DFT results

r2SCAN meta-GGA run on KNaGeF6 (Pnma) finished: 3p-projected electron count per K site in the occupied bands = 6.0, occupied K 3p band center relative to the valence band maximum = -8.73 eV, 4s-projected electron count per Ge site in the occupied bands = 0.5, occupied Ge 4s band center relative to the valence band maximum = -6.11 eV, 4p-projected electron count per Ge site in the occupied bands = 0.7, occupied Ge 4p band center relative to the valence band maximum = -3.41 eV
r2SCAN meta-GGA run on CoPt6Ge (Fmmm) finished: 3d-projected electron count per Co site in the occupied bands = 7.6, barycentre of the filled part of the Co 3d band referenced to the Fermi energy = -2.41 eV, 5d-projected electron count per Pt site in the occupied bands = 9.0, barycentre of the filled part of the Pt 5d band referenced to the Fermi energy = -3.36 eV, 4s-projected electron count per Ge site in the occupied bands = 1.4, barycentre of the filled part of the Ge 4s band referenced to the Fermi energy = -9.81 eV
r2SCAN meta-GGA run on La2Zn3Ge (Fmmm, orthorhombic) finished: 5d-projected electron count per La site in the occupied bands = 2.5, barycentre of the filled part of the La 5d band referenced to the Fermi energy = -1.92 eV, 4f-projected electron count per La site in the occupied bands = 0.2, barycentre of the filled part of the La 4f band referenced to the Fermi energy = -1.43 eV, 3d-projected electron count per Zn site in the occupied bands = 9.9, barycentre of the filled part of the Zn 3d band referenced to the Fermi energy = -7.38 eV
r2SCAN meta-GGA run on La3Mg2Au3Sn (Amm2, orthorhombic) finished: 5s-projected electron count per Sn site in the occupied bands = 1.5, barycentre of the filled part of the Sn 5s band referenced to the Fermi energy = -7.19 eV, 5p-projected electron count per Sn site in the occupied bands = 3.2, barycentre of the filled part of the Sn 5p band referenced to the Fermi energy = -2.11 eV
r2SCAN meta-GGA run on YbNi2Ge2 (I4/mmm, tetragonal) finished: 4s-projected electron count per Ge site in the occupied bands = 1.3, barycentre of the filled part of the Ge 4s band referenced to the Fermi energy = -9.35 eV, 4p-projected electron count per Ge site in the occupied bands = 3.0, barycentre of the filled part of the Ge 4p band referenced to the Fermi energy = -3.56 eV
r²SCAN+rVV10 run on CeEuP2 (R-3m, rhombohedral) finished: 3p-projected electron count per P site in the occupied bands = 3.7, barycentre of the filled part of the P 3p band referenced to the Fermi energy = -1.91 eV
r²SCAN+rVV10 run on UOIBr2 (C2/m, monoclinic) finished: 5p-projected electron count per I site in the occupied bands = 5.0, occupied I 5p band center relative to the valence band maximum = -1.26 eV, 4p-projected electron count per Br site in the occupied bands = 5.1, occupied Br 4p band center relative to the valence band maximum = -2.30 eV
r2SCAN meta-GGA run on Zr2AlGe3 (Amm2, orthorhombic) finished: 4p-projected electron count per Ge site in the occupied bands = 2.8, barycentre of the filled part of the Ge 4p band referenced to the Fermi energy = -3.21 eV
r2SCAN meta-GGA run on SrPtZn (Pnma, orthorhombic) finished: 5d-projected electron count per Pt site in the occupied bands = 9.5, barycentre of the filled part of the Pt 5d band referenced to the Fermi energy = -2.97 eV, 3d-projected electron count per Zn site in the occupied bands = 10, barycentre of the filled part of the Zn 3d band referenced to the Fermi energy = -7.36 eV
r²SCAN+rVV10 run on CaSnSe2F (P4/nmm, tetragonal) finished: 5s-projected electron count per Sn site in the occupied bands = 1.5, barycentre of the filled part of the Sn 5s band referenced to the Fermi energy = -6.94 eV, 5p-projected electron count per Sn site in the occupied bands = 1.6, barycentre of the filled part of the Sn 5p band referenced to the Fermi energy = -3.45 eV, 4p-projected electron count per Se site in the occupied bands = 4.7, barycentre of the filled part of the Se 4p band referenced to the Fermi energy = -2.56 eV
r²SCAN+rVV10 run on Zr4CTe5 (C2/m, monoclinic) finished: 4d-projected electron count per Zr site in the occupied bands = 3.0, 2p-projected electron count per C site in the occupied bands = 3.4, barycentre of the filled part of the C 2p band referenced to the Fermi energy = -3.15 eV, 5s-projected electron count per Te site in the occupied bands = 1.8, barycentre of the filled part of the Te 5s band referenced to the Fermi energy = -11.09 eV, 5p-projected electron count per Te site in the occupied bands = 4.3
r2SCAN meta-GGA run on BaCoCm2S5 (I4/mcm, tetragonal) finished: 5p-projected electron count per Ba site in the occupied bands = 6.0, occupied Ba 5p band center relative to the valence band maximum = -12.66 eV, 3d-projected electron count per Co site in the occupied bands = 7.4, occupied Co 3d band center relative to the valence band maximum = -2.63 eV, Cm 6d electron count per atom (filled states) = 1.9, Cm 5f electron count per atom (filled states) = 7.1